Simulation summary

(210)-oriented Mo₃Al surface [Pm3̄n, No. 223], outer planes as cut: AlMo4/Mo/Al/Mo at depths of 0.0/0.6/1.1/1.7 Å by rev-vdW-DF2 (remark: not checked against measurements) => specific surface energy (at mid-range chemical potentials) 3.32 J/m^2, specific surface energy (Al-poor limit) 3.30 J/m^2, specific surface energy (Al-rich limit) 3.33 J/m^2
a free-standing (101) film of 6 cation layers cut from rutile (P42/mnm) GeO2, at -2% biaxial strain, bare by r2SCAN+rVV10 (remark: not checked against measurements) => specific surface energy (mean of both faces, relative to the equally strained crystal) 1.99 J/m^2, energy relative to the bulk rutile (P42/mnm) phase without strain 494.6 meV per cation, energy of the equally strained crystal that it was cut from relative to the bulk rutile (P42/mnm) phase without strain 33.8 meV per cation, magnitude of the vacuum potential step across the slab 0.00 eV
freestanding Al₂O₃ thin film with (100) surfaces and 6 cation layers derived from the bulk θ structure (C2/m), indexed with a = 11.8 Å, b = 2.9 Å, c = 5.6 Å, no adsorbates by one-shot HSE06 on r2SCAN+rVV10 orbitals and geometries (remark: not checked against measurements) => specific surface energy (mean of both faces) 0.68 J/m^2, energy relative to the bulk α (corundum, R-3c) phase 159.6 meV per cation, energy of the crystal that it was cut from relative to the bulk α (corundum, R-3c) phase 45.1 meV per cation
unsupported (001) thin film of β-phase (C2/m) Ga₂O₃ with a thickness of 6 cation layers, Miller indices referred to a 12.2 × 3.0 × 5.8 Å cell, 2×1 surface cell, 2 HF adsorbed per 37 Å² cell on each surface by r2SCAN on r2SCAN+rVV10 geometries (remark: not checked against measurements) => specific surface energy (mean of both faces, relative to the crystal and free HF at 0 K) -0.49 J/m^2, energy relative to the bulk β (C2/m) phase and free HF at 0 K -94.7 meV per cation, integral adsorption energy per HF, starting from the uncovered film (negative for exothermic uptake) -2.444 eV
substrate-free Hf₀.₅Zr₀.₅O₂ film 6 cation layers thick, cut parallel to the (010) plane of the antipolar Pbca crystal, indexed on a 10.0 × 5.2 × 5.1 Å cell, Hf and Zr in alternate planes, in-plane lattice relaxed, with areas as cut, bare by PBEsol in Quantum ESPRESSO on r2SCAN+rVV10 geometries (remark: not checked against measurements) => specific surface energy (mean of both faces) 1.67 J/m^2
slab model of the tetragonal ZrO₂ (100) surface (P42/nmc, free-standing, 8 cation layers), bare surfaces, 1 × 2 lateral supercell, indices for lattice parameters 3.6, 3.6 and 5.2 Å by LDA on r2SCAN+rVV10 geometries (remark: not checked against measurements; it may have no barrier to the lower form; only metastable) => specific surface energy (mean of both faces) 1.73 J/m^2, energy difference E − E_m (m: bulk monoclinic P21/c phase) 559.1 meV per cation, magnitude of the vacuum potential step across the slab 0.39 eV
free-standing (110) slab of polar orthorhombic (Pca21) HfO₂ with 8 cation layers, polar along c, peroxide formed by adding 1 O to each face of the 36 Å² cell by LDA on r2SCAN+rVV10 geometries (remark: not checked against measurements) => specific surface energy (mean of both faces, relative to the crystal and free O2 at 0 K) 1.73 J/m^2, energy with respect to the bulk monoclinic (P21/c) phase and isolated O₂ at 0 K 541.8 meV per cation, ΔE_bulk of the parent phase relative to the m-phase (P21/c) 48.6 meV per cation, energy change on O₂ uptake by the bare film to form peroxide, per oxygen atom added (negative if favored) -0.319 eV, magnitude of the vacuum potential step across the slab 1.69 eV
free-standing wz-ZnO(101̄0) (bulk space group P6_3mc, thickness of 4 cation layers), clean surface by r2SCAN+rVV10 (remark: not checked against measurements) => specific surface energy (mean of both faces) 1.29 J/m^2, ΔE vs. bulk WZ (P63mc) 337.8 meV per cation, magnitude of the vacuum potential step across the slab 0.01 eV
free-standing wz-AlN(0001) (bulk space group P6_3mc, thickness of 10 cation layers), 2×2 surface unit cell (33 Å²) with 3 each of OH⁻ and H⁺ adsorbed on the positive and negative sides, respectively by LDA on r2SCAN+rVV10 geometries (remark: not checked against measurements) => specific surface energy (mean of both faces, relative to the crystal and free H2O at 0 K) -0.20 J/m^2, E_rel (refs. bulk P63mc WZ and free H₂O, 0 K) -20.9 meV per cation, H₂O uptake energy of the bare film, normalised to the number of charge pairs placed on its faces (negative if favourable) -5.616 eV
isolated TiO₂(101) slab of 4 cation layers cleaved from bulk anatase (I41/amd), double-sided adsorption, 2 H₂O per side per (2×1) cell of 39 Å² by LDA on r2SCAN+rVV10 geometries (remark: the same calculation in r2SCAN+rVV10 missed its lab check) => specific surface energy (mean of both faces, relative to the crystal and free H2O at 0 K) -0.13 J/m^2, integral adsorption energy per H₂O, starting from the uncovered film (negative for exothermic uptake) -1.100 eV
freestanding (110)-oriented film of rocksalt MgO (Fm-3m, 10 cation layers thick), 2 by 2 cell, top and bottom faces each with 2 × (O removed, NH put in its place) per 50 Å² cell by r2SCAN on r2SCAN+rVV10 geometries (remark: not checked against measurements) => specific surface energy (mean of both faces, relative to the crystal and free NH3 and H2O at 0 K) 3.38 J/m^2, energy relative to the bulk rock salt (Fm-3m) phase and free NH3 and H2O at 0 K 522.8 meV per cation, reaction energy ΔE per replacement of O with NH on the pristine film, consuming NH₃ and releasing H₂O (negative if favourable) 1.331 eV
VSi2 [P6222], (10-13) surface, outer planes as cut: Si/V2/Si/Si2 at depths of 0.0/0.3/0.7/1.0 Å by rev-vdW-DF2 (remark: not checked against measurements) => specific surface energy (at mid-range chemical potentials) 2.87 J/m^2, specific surface energy (Si-poor limit) 2.83 J/m^2, specific surface energy (Si-rich limit) 2.91 J/m^2